Calculated properties

Within r2SCAN+D3(BJ), Ca2Sr2BaO5 (#12) (remark: doubtful: it includes the strain energy of another functional's geometry) is found to have a mixing enthalpy with respect to C2/m BaSr4O5 and C2/m BaCa4O5 of 15.11 meV/atom.